{"formula": "Al4As3P", "sg": "P-43m", "xc": "GGA-PBEsol", "harmonic mean of the directional hole effective masses [m0]": 0.256, "modulus of rigidity (Hill average) [GPa]": 40.74, "Hill Young's modulus E_H [GPa]": 103.7, "ω_max(Γ) of the simulation cell [cm-1]": 395.9, "ΔE_mix vs. F-43m AlAs and F-43m AlP [meV/atom]": 4.945, "Poisson's ratio (Voigt–Reuss–Hill average)": 0.272}
{"formula": "titanium disilicide", "case": "(001) film, slab thickness of about 9 Å", "xc": "MS2", "workfunction [eV]": 3.62}
{"formula": "platinum", "xc": "WC", "density of states within about 0.4 eV of the Fermi energy [states/eV per atom]": 1.484}
{"formula": "C1 Hf1 O1 Sr1", "sg": "R3m, #160", "case": "P(O), 1 of 7 replaced", "xc": "GGA-PBE", "lattice parameter a [Å]": 3.468, "unit cell dimension c [Å]": 18.13, "average nearest-neighbor distance at the 6-coordinate dopant site [Å]": 2.667, "ΔV_atom/V_atom [%]": 3.788}
{"formula": "Mo1 N7 W6", "sg": "P-6m2, #187", "xc": "r²SCAN", "lattice parameter a [Å]": 2.852, "unit cell dimension c [Å]": 20.23}
{"formula": "C5 N1 Nb3 Ta3", "sg": "C2, #5", "xc": "GGA-PBE", "density of states within about 0.4 eV of the Fermi energy [states/eV per atom]": 0.504}
{"formula": "Al1 N4 Sc1 Y2", "sg": "R-3m, #166", "case": "(11-20) face, film 8.2 angstroms in thickness", "xc": "GGA-PBE", "mean nearest-neighbour (NN) spacing [Å]": 2.127, "vertical distance between the film's topmost and bottommost nuclei [Å]": 6.709, "shortest interatomic distance [Å]": 1.926}
{"formula": "CsCl-type ScAg", "case": "(110) face, film 12.0 angstroms in thickness", "xc": "GGA-PBEsol", "density of states within about 0.2 eV of the Fermi energy [states/eV per atom]": 0.947}
{"formula": "Cu1 Ru2 Ti1", "sg": "P4/mmm, #123", "case": "(110) face, film 8.7 angstroms in thickness", "xc": "GGA-PBEsol", "surface energy per unit area [J/m2]": 2.14}
{"formula": "Br2 I4 Pb2 Sn1", "sg": "P3m1, #156", "case": "v(Pb)^{×} (next to 3 Br and 3 I), relative to the pure elements, supercell of 36 atoms", "xc": "PET-OMat-S+D3(BJ) (machine-learned potential)", "formation energy E_f [eV]": 3.45}
{"formula": "Pt3 Se5 Te1", "sg": "P3m1, #156", "case": "Bi(Se) (site 3 of 5), 1 of 20 replaced", "xc": "rev-vdW-DF2", "ΔE_sub [eV]": 0.46}
{"formula": "As2 K1 Mg2 Na1", "sg": "P4mm, #99", "case": "v(K)^{×}, supercell of 24 atoms", "xc": "GGA-PBEsol", "mean outward relaxation of the nearest neighbours around the defect [Å]": -0.112, "maximum change in position of a host atom [Å]": 0.303}
{"formula": "B32 LiZn", "xc": "DFT-LDA", "remark": "doubtful: it includes the strain energy of another functional's geometry", "formation energy per atom [eV atom⁻¹]": -0.21}
{"formula": "S1 Se1 W1", "sg": "P-3m1, #164", "case": "sheet, 3L", "xc": "PBE+D3(BJ)", "mean nearest-neighbour (NN) spacing [Å]": 2.453, "geometric thickness (center to center of the outermost atoms) [Å]": 15.82, "mean interlayer d-spacing [Å]": 6.306}
{"formula": "m-hafnium dioxide", "case": "v(Hf)^{×}, supercell of 24 atoms", "xc": "GGA-PBE", "remark": "doubtful: the moment doesn't fit the electron count, so bands are partly filled on this k-mesh", "total spin magnetic moment of the cell [μ_B]": 2.136, "max. atomic spin moment m_s [μ_B]": 0.676}
{"formula": "Ge2Si", "sg": "I-4m2", "xc": "GGA-PBE", "theoretical direct gap E_g,dir [eV]": 0.545}
{"formula": "GeSiO4", "sg": "I41md", "case": "(110) surface, 4.3 Å film", "xc": "GGA-PBEsol", "surface energy per unit area [J/m2]": 1.05}
{"formula": "Al1 In1 Li2 Se4", "sg": "I-4, #82", "case": "Hg(Al), 1 of 4 replaced", "xc": "GGA-PBEsol", "ΔE_sub [eV]": 2.95}
{"formula": "magnesium dichloride", "sg": "Pmma, #51", "xc": "r2SCAN+D3(BJ)", "lattice parameter a [Å]": 6.187, "unit cell dimension b [Å]": 3.586, "unit cell dimension c [Å]": 6.039, "density [g/cm3]": 2.359, "mean nearest-neighbour (NN) spacing [Å]": 2.440, "mean interlayer d-spacing [Å]": 6.039, "expt.": "MgCl2 (R-3m): density = 2.33 g/cm³ (298 K)"}
{"formula": "nickel monoxide", "sg": "Fm-3m, #225", "case": "(001) face, film 10.2 angstroms in thickness", "xc": "PBEsol+U", "remark": "doubtful: it includes the strain energy of another functional's geometry", "surface energy per unit area [J/m2]": 0.05}
{"formula": "Au4 In2 Rb1", "sg": "I4/mcm, #140", "case": "Sr(Rb), 1 of 4 replaced", "xc": "GGA-PBE", "density of states within about 0.4 eV of the Fermi energy [states/eV per atom]": 0.346}
{"formula": "Al3 B2 Ga1 N6", "sg": "Cm, #8", "case": "v(N)^{×} (site 6 of 6), relative to the pure elements, supercell of 36 atoms", "xc": "GGA-PBEsol", "formation energy E_f [eV]": 5.77}
{"formula": "Bi1 Na1", "sg": "P4/mmm, #123", "xc": "r2SCAN+D4", "remark": "doubtful: it includes the strain energy of another functional's geometry", "formation energy per atom [eV atom⁻¹]": -0.37, "expt.": "formation enthalpy = -15.6 kcal/mol, or -0.338 eV/atom (298 K)"}
{"formula": "Cs2 I6 Pb1 Sn1", "sg": "P4/m, #83", "xc": "GGA-PBE", "atomic volume [Å3/atom]": 49.9}
{"formula": "stannic oxide", "sg": "P3221, #154", "case": "(0001) face, film 10.4 angstroms in thickness", "xc": "PBEsol+D3", "E_vac − E_CBM [eV]": 5.55, "expt.": "SnO2 (rutile, P42/mnm): electron affinity = 4.5 eV (approximate, from conduction band minimum versus vacuum)"}
{"formula": "Al1 B1 In6 N2 P6", "sg": "Imm2, #44", "xc": "GGA-PBE", "remark": "doubtful", "Θ_D (elastic) [K]": 354.0}
{"formula": "S4 Ta1 W1", "case": "sheet", "xc": "GGA-PBEsol", "lattice parameter a [Å]": 3.232, "unit cell dimension b [Å]": 5.607, "mean nearest-neighbour (NN) spacing [Å]": 2.415, "geometric thickness (center to center of the outermost atoms) [Å]": 3.126, "average distance between Ta and its 6 nearest neighbours [Å]": 2.443}
{"formula": "Cu3 Ni1", "sg": "R-3m, #166", "case": "(11-20) face, film 7.5 angstroms in thickness", "xc": "GGA-PBE", "workfunction [eV]": 4.16}
{"formula": "Al2 As5 Ga1 In2", "sg": "R3m, #160", "xc": "GGA-PBEsol", "C33 [GPa]": 126.1, "C44 [GPa]": 29.53}
{"formula": "In1 Sc2", "sg": "P63/mmc, #194", "case": "(11-20) face, film 7.6 angstroms in thickness", "xc": "GGA-PBE", "surface energy per unit area [J/m2]": 1.14}
{"formula": "Cd6 S3 Se5 Zn2", "sg": "Cm, #8", "xc": "GGA-PBE", "average distance between Zn and its 4 nearest neighbours [Å]": 2.506}
{"formula": "Cr1 N6 Nb2 Ta3", "sg": "P3, #143", "xc": "GGA-PBE", "density of states within about 0.4 eV of the Fermi energy [states/eV per atom]": 0.331, "spin polarisation of the electronic states near the Fermi level [%]": 55.21}